Calculated properties

DD-RSH-CAM gives Re on Hf's site in HfO2 [Pca21] a shortest Re–O bond length, q = -3 of 2.06 Å and a Re dopant offset from the lattice site at q = -3 of 0.70 Å.
r2SCAN gives a Zn atom (bonded to 4 O; 3.83 Å from the defect) at interstitial H (charge -1; as H on metal; nearest metals Zn at 1.6 Å, In at 2.0 Å, In at 2.4 Å, Zn at 2.8 Å and Ga at 3.7 Å) in In-Ga-Zn oxide (amorphous, 2:1:1 metal atomic ratio) (remark: such values missed their lab check; a learned potential made the glass; usually not the lowest form at this charge; includes a lasting rearrangement of the glass) a C_Q(⁶⁷Zn) of -23.5 MHz and a η (EFG) of 0.89.
LC-ωPBE-D3(BJ)/SMD//B3LYP-D4 gives cleavage of the Si–O bond in Si(CH3)2(OH)-OH, a molecular model of low-k organosilicate glass, by the HF2⁻ ion in water (3 added explicit waters, c(etchant) = 1 mol/L, associative path instead of the lowest path located) (remark: this method missed its lab check) a Gibbs free energy barrier at 25 °C (largest rise from the reactants or any preceding minimum) of 70.6 kJ/mol.
TASK gives V_O + N near the interface of a-HfO2 on a-In3GaZn2O8 (distance from interface 2 into the amorphous HfO2: 0.0 Å) (remark: one site in one model; a metastable level in HSE06; the glass itself may hold the carrier; includes a wider rearrangement of the stack; the same calculation in HSE06 missed its lab check) a (+2/+1) charge transition level above the a-In3GaZn2O8 VBM of 1.37 eV and a (+1/0) charge transition level above the a-In3GaZn2O8 VBM of 0.79 eV.
r2SCAN with half a core hole gives an O atom (neighbours Ga at 1.87 Å (which has 5 O), In at 2.05 Å (5 O), In at 2.14 Å (6 O); 1.94 Å from the defect) at an O vacancy (charge +2; the missing O was bonded to 3 In; nearest metals In at 2.3 Å, In at 2.5 Å, In at 2.7 Å, In at 3.2 Å and Ga at 3.5 Å) in amorphous InGaZnO4 (cooled at 270 K/ps) (1 eV broadening, energy scale calibrated to ZnO's measured peak) (remark: such values missed their lab check; a learned potential made the glass) a photon energy at which the O K-edge absorption cross section first reaches 0.25 Mb of 531.25 eV, an O K-edge absorption centroid position in the 528–548 eV window of 539.05 eV, an O K-edge XANES peak energy (peak 1 of 3) of 533.7 eV, an E_peak (O K-edge XAS, 2nd of 3 peaks) of 540.5 eV and an energy position of peak 3 of 3 in the O K-edge absorption spectrum of 546.0 eV.
HSE06 gives an Er substitutional on Cd in zinc blende cadmium sulfide (remark: a further charge may be stable; this method missed its lab check) a maximum stable charge state of 1 e and a minimum stable charge q_min of 0.00 e.
one-shot HSE06 on r2SCAN+rVV10 orbitals and geometries gives a free-standing (-111) slab of monoclinic (P21/c) ZrO2 with 6 cation layers (bare, doped with 1 Ti for Zr per 44 Å² cell, dopants in the middle layers) (remark: not checked against measurements) a dopant formation energy with rutile TiO2 as source and monoclinic ZrO2 as sink of 0.450 eV per Ti.
r2SCAN+rVV10 predicts that C2H4 adsorbed on a freestanding MoS2 monolayer with one S vacancy per 16 top-layer S sites (non-dissociative adsorption, θ = 0.72 nm⁻²) has a deformation energy of the substrate of 0.00 eV, an energy cost of distorting the adsorbate from its free geometry to its adsorbed geometry of 0.00 eV, an interaction term of the adsorption energy, with adsorbate and surface in their deformed geometries of -0.25 eV, a change in nonlocal dispersion energy on adsorption of -0.17 eV, a ZPE change on adsorption of 0.02 eV and a highest harmonic vibrational frequency of the adsorbate of 3216 cm^-1.
LAK + Landauer transport gives the Σ59 (7-13)[11-2] symmetric tilt grain boundary in fcc Cu (remark: the same calculation in r2SCAN missed its lab check) a resistance-area product of 0.156 fΩ m², a mean probability of electron backscattering at the interface of 15.2 % and a ballistic Landauer conductance per unit area of 0.9715 ×10¹⁵ S/m².
r2SCAN-D4//PBE0-D3(BJ) predicts that the gas-phase reaction VO(OH)3 → VO(OH)2 + OH (remark: not checked against measurements) has a bond strength as the dissociation enthalpy at T = 298 K of 420.3 kJ/mol.
r2SCAN predicts that a substitutional nitrogen impurity (N_O) in amorphous In-Ga-Zn-O of composition In:Ga:Zn = 4:2:3 (charge 0, with N bonded to Ga at 1.86 Å, Zn at 1.89 Å, In at 2.14 Å) (remark: a learned potential made the glass) has a q_Bader of that N of -1.17 e.
DD-r2SCAN gives a Cu substitutional on B in boron nitride [F-43m, cubic] (most favourable atomic arrangement for each defect charge) (remark: not checked against measurements) an isotropic elastic dipole in charge state -2 with the Fermi level at the VBM (positive for lattice expansion) of 26.2 eV.